Calculated properties

B3LYP-D4/C-PCM gives the sixth transition state in the aqueous cleavage of the Si-O bond of Si(NH2)3-OSiH3 (a cluster model of silicon oxynitride) by H2PO4⁻ (3 further explicit waters, etchant at 1 mol/L, associative path; at this point: Si-O breaks and H transfer) a Si-O distance (bond to the leaving group) of 2.537 Å and a magnitude of the imaginary frequency of 60 cm-1.
r2SCAN+rVV10 gives the reaction O-Zr(NEt2)3* + H2O → O-Zr(NEt2)2(OH)* + HNEt2 (co-reactant's ligand exchange; following O-H* + Zr(NEt2)4 → O-Zr(NEt2)3* + HNEt2; the grafted Zr is bonded to two O of the surface) on hydroxylated monoclinic-phase ZrO2(-111) at 4.5 bridging OH per nm² (1.33 nm² cell) a highest occupied level of the slab (before the step, relative to vacuum) of -4.70 eV, a lowest unoccupied level of the slab (before the step, relative to vacuum) of -1.72 eV and a change in the cell's outward dipole (at the transition state, from the surface before the step) of -0.07 e Å.
r2SCAN+rVV10 gives the band of the B-O stretch of O bonded to B and Hf (mixed with the B-O stretch of OH bonded to B and Hf; B-O stretch of O bonded to B and Si; one mode per cell) at the reacting site after the step B-O-H* + HfCl4 → B-O-HfCl3* + HCl (earlier: BCl3 binds at O-H and loses Cl as HCl, then H2O replaces the grafted group's Cl with OH, releasing HCl (twice)) on alpha-cristobalite SiO2 (101) surface carrying 4.9 × 10¹⁴ single silanols/cm² (1.6 nm² cell) (remark: such values missed their lab check in r2SCAN+rVV10; the product may have lower forms) a harmonic wavenumber of 1247 cm-1 and a harmonic wavenumber with D in place of H of 1243 cm-1.
r2SCAN ΔSCF on r2SCAN+rVV10 geometries predicts that a C atom (in a molecule with no bond to the surface; bonded to 3 H and Si; one of 2 alike) of intact adsorbed SiMe2(NMe2)2 on Ru(0001)-(1×1)-H with H in all fcc hollows (coverage 0.99 per nm²) (remark: its lab check passed, but had no case like this; at best metastable, as a reacted form is lower; the hole is probably overscreened in this small cell; a charge-transfer final state, so the main line may lie higher) has a core-level C 1s binding energy (from the Fermi level, calibrated to one measured line) of 284.66 eV.
r2SCAN+rVV10 on rescaled rev-vdW-DF2 geometries predicts that near-surface outward diffusion of atomic O in the Si-terminated IrSi(011) slab (axes b < a < c, the most weakly bound atom of an adsorbed layer of 10.2 O atoms/nm² (8 per cell), with the others left on the surface, from its most stable site up to 2.15 Å deep to that on the surface) (remark: not checked against measurements; the layer reconstructs the surface, and other reconstructions may be lower; a whole plane shifted sideways, so it may depend on the slab's size; the highest saddle may be that of a move along the surface; the saddle leads to a state with a displaced host atom) has an overall barrier (without zero-point energy) of 1.78 eV.
HSE06 on r2SCAN geometries gives an In atom (bonded to 6 O at 2.08 to 2.30 Å) in amorphous 2:1:3 indium-gallium-zinc oxide (defect-free, quenched sample 6) (remark: such values missed their lab check, which had only other elements; a learned potential made the glass) a quadrupole coupling C_Q of ¹¹⁵In of -260 MHz.
DD-r2SCAN gives the vacancy-hydrogen pair (Va_{Si}–H_{i}) in β-Si3N4 (net spin 1 μB at charge -2 and 0 μB at charge -3) (remark: one charge is never the lowest (negative U)) a mass-weighted displacement ΔQ between the charge states (-2/-3) of 1.29 amu^½ Å and a largest displacement of an atom between the charge states (-2/-3) of 0.13 Å.
harmonic transition-state theory on r2SCAN+rVV10//rev-vdW-DF2 predicts that WF6(a) → WF5(a) + F(a) on Si-terminated t-WSi2(112) predosed to a coverage of 18.5 W atoms/nm² (1.24 nm² cell) (remark: the same calculation in rev-vdW-DF2 missed its lab check on clean surfaces' barriers; the layer is metastable; only an estimate, as no saddle converged; may be too fast, as any rise to the separated fragments isn't counted) has a log10 of the reaction probability per collision from the gas (300 °C) of 0.0.
r2SCAN+rVV10 on rev-vdW-DF2 geometries predicts that an ordered monolayer of the amine C6H7N (R-NH2 → RNH2*, R = phenyl) on (110) face of bare tungsten (remark: this kind of calculation missed its lab check; at one density or more, a ring has leant over, and binds through its carbons) has a packing density with the lowest energy per molecule (out of 3.54, 4.04 and 4.72) of 3.54 molecules/nm².
r2SCAN+rVV10 gives the reaction Si-O + CH3OH → Si-OCH3 + H-O of one molecule with one Si-O bond in B- and P-doped silica glass with B:P:Si = 3:2:14 (simulated as Si28B6P4O75) (at one 1.66 Å bond picked for a low transition state, with the attacked Si bonded to 4 O, and the leaving O to 1 P and 1 Si at an angle of 123° to the bond, in the product) (remark: the glass is a bond-switching model; other bonds change too) a Bader charge of the attacked Si of 3.26 e, a Bader charge of the leaving O of -1.46 e, a Bader charge of the molecule's O of -1.41 e and a Bader charge of the transferred H of 0.68 e.
r2SCAN predicts that the 54 Zn atoms in amorphous indium zinc oxide with an atomic In:Zn ratio of 1:3 (defect-free, quenched sample 6) (remark: not checked against measurements; a learned potential made the glass) has a standard deviation over atoms of the initial-state Zn 1s shift of 0.30 eV, a lowest initial-state Zn 1s binding-energy shift (relative to their mean) of -0.53 eV and a highest initial-state Zn 1s binding-energy shift (relative to their mean) of 0.94 eV.
r2SCAN ΔSCF on r2SCAN+rVV10 geometries gives an F atom (in F3S; bonded to S; F-S 1.59 Å; one of 2 alike) of reacted SF4 (split into F3S (on O) and F (on Hf)) on hydroxylated m-HfO2(-111) with terminal and bridging OH coverages of 2.3 and 2.3 nm⁻² (coverage 0.76 per nm²) (remark: its lab check passed, but had no case like this; other products may be lower) a core-level F 1s binding energy (from the vacuum level of the adsorbate-free surface, calibrated to one measured line) of 692.40 eV.
PBEsol ΔSCF on r2SCAN+rVV10 geometries gives a Cl atom (in Cl2OW; bonded to W) of reacted WOCl4 (split into Cl2OW (on Rh) and 2 × Cl (on Rh)) on bare Rh(111) (coverage 1.01 per nm²) (remark: its lab check passed, but had no case like this; other products may be lower) a core-level Cl 2p3/2 binding energy (from the Fermi level, calibrated to one measured line) of 198.69 eV.
r2SCAN gives an O atom (bonded to 1 In and 3 Zn; 3.16 Å from the defect) at interstitial H (charge +1; as a hydroxyl; nearest metals Ga at 2.3 Å, Zn at 2.4 Å, Zn at 2.5 Å, Zn at 2.5 Å and Ga at 2.9 Å) in amorphous InGaZnO4 of low density (5.53 g/cm³) (remark: not checked against measurements; a learned potential made the glass; without the cell's charged background, about 0.2 eV higher per unit of positive charge; with the core hole its sign may differ) an initial-state O 1s binding-energy shift (relative to its element's mean in the defect-free film) of 0.56 eV and an initial-state O 1s binding-energy shift (relative to the same atom without the defect) of 0.15 eV.
TASK on r2SCAN geometries gives InAlP2 (P-4m2) with S on 6.25% of the P sites (1.4×10²¹ cm⁻³) (ordered alloy, periodic array of neutral dopants, at the undoped r2SCAN lattice, no spin-orbit coupling) (remark: not checked against measurements) an energy of the conduction valley at 0.21 of the way from Γ to Z relative to the band edge (undoped host) of 0.108 eV, a change on doping in the energy of the conduction valley at 0.21 of the way from Γ to Z relative to the band edge of -0.016 eV, an energy of the conduction valley at R relative to the band edge (undoped host) of 0.102 eV and a change on doping in the energy of the conduction valley at R relative to the band edge of -0.060 eV.
DD-r2SCAN gives the gallium-vacancy pair (Ga_{Sb}–Va_{Sb}) in zinc-blende GaSb (F-43m) (in its lowest form at each charge) (remark: not checked against measurements) a transition level above valence band (0/-1) of 0.00 eV, a pressure coefficient of the transition level's height above the valence band (0/-1) of -2 meV/GPa and a pressure coefficient of the transition level's depth below the conduction band (0/-1) of 147 meV/GPa.
PBEsol (partly with r2SCAN force constants) + T-matrix gives substitutional palladium in cubic diamond (C) (charge +2) (remark: not checked against measurements; from a small supercell, whose images affect the defect strongly) a lowest resonant phonon-scattering frequency (sharp or broad, from the scattering phase shifts) of 5.5 THz.
harmonic transition-state theory on optB88-vdW//rev-vdW-DF2 gives the reaction NiCp(NO)* → Ni(Cp)* + NO* on Al/Ni-terminated NiAl(110) precovered with 3.0 (Cp) per nm² (1.64 nm² cell) (remark: the same calculation in rev-vdW-DF2 missed its lab check on clean surfaces' barriers; may be too fast, as any rise to the separated fragments isn't counted) a log10 of the forward rate constant in s⁻¹ (200 °C) of 4.1, a log10 of the forward rate constant in s⁻¹ (300 °C) of 5.6 and a log10 of the forward rate constant in s⁻¹ (400 °C) of 6.8.
r2SCAN+rVV10 gives a wurtzite-phase ZnO(0001) film with top and bottom WSi2(110) electrodes shorted together (8 cation planes thick, tetragonal WSi2 strained to fit the film, abrupt single-domain model) (remark: not checked against measurements; the electrode is strained by up to 5.8%; carriers spilled into the film in r2SCAN+rVV10, so barriers and fields reflect a pinned band edge, not the interface) an out-of-plane zero-field polarization of the structure in the film's middle (counted from the layered hexagonal structure) of 88.4 μC/cm² and an electric displacement field in the film's middle of 91.2 μC/cm².
binary-encounter-Bethe (BEB) theory on G0W0 levels//ωB97X-D3(BJ) gives gaseous GeMe3(SiCl3) (name: trimethyl(trichlorosilyl)germane) (remark: not checked against measurements) an electron-impact ionization rate coefficient (Maxwellian electrons, kT = 2 eV) of 5.3e-16 m³/s, an electron-impact ionization rate coefficient (Maxwellian electrons, kT = 3 eV) of 4.9e-15 m³/s, an electron-impact ionization rate coefficient (Maxwellian electrons, kT = 5 eV) of 3.5e-14 m³/s and an electron-impact ionization rate coefficient (Maxwellian electrons, kT = 10 eV) of 1.9e-13 m³/s.
HSE06-D3//r2SCAN+rVV10 predicts that SiF4 on clean hexagonal La2O3(0001) (coverage 0.83 per nm², intact) (remark: not checked against measurements) has an adsorption energy (negative if bound) of -2.08 eV.
PBEsol ΔSCF on r2SCAN geometries predicts that the carbon-zirconium pair (C_{O}–Zr_{Ga}) in beta-Ga2O3 (C2/m) (charge -1, on the Ga site with 6 O at 1.94 to 2.08 Å and the O site with 4 Ga at 1.87 to 2.08 Å, atom: Ga with 1 C at 1.93 Å and 5 O at 1.93 to 2.46 Å, 1.9 Å from the defect) (remark: such values missed their lab check, which had only other elements) has a core-level Ga 2p binding-energy shift (relative to the same site in the perfect crystal) of -0.99 eV and a core-level Ga 2p binding-energy shift (relative to the mean over Ga's sites in the perfect crystal) of -1.05 eV.
r2SCAN ΔSCF gives Cu on Ga's site next to N on As's site in zinc-blende GaAs (F-43m) (charge -2, atom: Ga with 1 N at 1.99 Å and 3 As at 2.52 Å, 2.0 Å from the defect) (remark: such values missed their lab check, which had only other elements; one k-point can split like atoms by about 0.3 eV) a core-level Ga 2p binding-energy shift (relative to the perfect crystal) of -0.31 eV, an initial-state part of the Ga 2p shift (relative to the perfect crystal) of -0.44 eV and a final-state (screening) part of the Ga 2p shift (relative to the perfect crystal) of 0.13 eV.
HSE06 predicts that the aluminum-yttrium pair (Al_{Zr}–Y_{Hf}) in HfZrO4 (Pc) (an ordered alloy, in its lowest form at each charge) (remark: it may have changed its form; not checked against measurements) has a change in formation energy at -2% biaxial strain in the (001) plane (charge -2, Fermi level at the valence band top) of 21 meV and a change in formation energy at -1% strain under uniaxial stress along [100] (charge -2, Fermi level at the valence band top) of -18 meV.
r2SCAN+rVV10 gives a neutral S atom on Sb's site in bare GaSb(110) surface (1.58 nm² cell) a Bader charge of the S atom (in the top atomic layer) of -0.93 e, a Bader charge of the S atom (in the second atomic layer) of -0.95 e, a Bader charge of the S atom (in the third atomic layer) of -0.93 e, a Bader charge of the S atom (in the fourth atomic layer) of -0.93 e and a Bader charge of the S atom (in the sixth atomic layer) of -0.91 e.
r2SCAN+rVV10 + harmonic transition-state theory on rescaled rev-vdW-DF2 geometries and vibrations predicts that outward nitrogen transport at the (110)-oriented copper surface (1.8 N atoms/nm², from its most stable site 2.15 to 4.3 Å deep to that up to 2.15 Å deep) (remark: the same calculation in rev-vdW-DF2 missed its lab check; a whole plane shifted sideways, so it may depend on the slab's size) has a log10 of the rate constant in s⁻¹ (200 °C) of 5.3, a log10 of the rate constant in s⁻¹ (300 °C) of 6.7 and a log10 of the rate constant in s⁻¹ (400 °C) of 7.7.
PBEsol ΔSCF on r2SCAN+rVV10 geometries gives a C atom (in a molecule with no bond to the surface; bonded to 3 H and N; one of 4 alike) of intact adsorbed Hf(NEtMe)4 on hydroxylated α-Al2O3(0001), with 15.3 bridging OH per nm² (coverage 0.73 per nm²) (remark: not checked against measurements) a core-level C 1s binding-energy shift (relative to C bonded to 3 H and N in gaseous Hf(NEtMe)4, a mean over 4 such atoms) of -0.82 eV.
PBEsol on r2SCAN geometries predicts that bismuth diffusing by the vacancy mechanism in cubic Al3Sc (Pm-3m) (on Al's site, paired with a vacancy of Al, rich limits set by the pure elements or spontaneous vacancies, ignoring other compounds) (remark: the same calculation in r2SCAN missed its lab check; diffusion in real samples may be far faster) has an activation energy of diffusion with equilibrium vacancies (Al-rich) of 2.16 eV and an activation energy of diffusion with equilibrium vacancies (Sc-rich) of 1.53 eV.
a mean-field microkinetic model on r2SCAN+rVV10//rev-vdW-DF2 (worse than guessing on published processes) predicts that ZrSi2 grown by thermal ALD on Si-terminated ZrSi2(021) (indexed with c < a < b) from ZrCl4 and SiH3Cl in sequence (doses: 10 Pa for 2 s then 100 Pa for 10 s, with 5 s purges) (remark: this model missed its lab check; some by-products' volatility is assumed; saturation is unsure, as dense layers rebuild the surface; no growth of ZrSi2, with solid ZrCl3 favoured; that may be false, as this functional puts deposition too far uphill; not yet steady) has a net Si growth per cycle (100 °C) of 0.023 atoms/nm² and a net Zr growth per cycle (100 °C) of 0.00 atoms/nm².
binary-encounter-Bethe (BEB) theory on G0W0 levels//ωB97X-D3(BJ) predicts that gaseous ScCl3(AsH3) (name: (arsine)trichloroscandium) (remark: not checked against measurements) has a peak total electron-impact ionization cross section of 19.0 Å² and an electron energy at the peak of the ionization cross section of 66 eV.
r2SCAN+rVV10 gives a single Pb atom adsorbed on Nb(110) (remark: this method missed its lab check on barriers) a hopping diffusion barrier in the easiest direction of 0.171 eV.
LAK on r2SCAN geometries gives an In atom (bonded to 5 O; 3.20 Å from the defect) at an O vacancy with one H 2.5 Å away (charge -1; as H on metal; the missing O was bonded to 2 In and 1 Ga; the metals nearest to the vacant site are In at 1.4 Å, Ga at 1.6 Å, In at 2.2 Å, In at 3.2 Å and In at 3.5 Å) in amorphous 10:1:1 indium-gallium-zinc oxide (remark: such values missed their lab check, which had only other elements; a learned potential made the glass; metals trap two of the electrons, and in HSE06 such forms are almost never as stable as charge +1) a quadrupole coupling C_Q of ¹¹⁵In of -241 MHz.